Formula & Symmetry & Method & E$_f$ [eV atom⁻¹] \\
\hline
monoclinic ordered Mg$_{0.5}$Hg$_{0.25}$Zn$_{0.25}$Sb & Pc, no. 7 & DFT-r2SCAN & -0.18 \\